| compound | space group | system | method | product ρλ of resistivity and mean free path (constant mean free path, along a) [×10⁻¹⁶ Ω m²] | product ρλ of resistivity and mean free path (constant mean free path, along b) [×10⁻¹⁶ Ω m²] | product ρλ of resistivity and mean free path (constant mean free path, along c) [×10⁻¹⁶ Ω m²] | product ρλ of resistivity and mean free path (constant mean free path, from the conductivity's mean over directions) [×10⁻¹⁶ Ω m²] |
|---|---|---|---|---|---|---|---|
| La2Zn5Pb | Cmcm | r2SCAN structure, axes a < c < b | r2SCAN meta-GGA | 16.5 | 52.3 | 32.0 | 27.0 |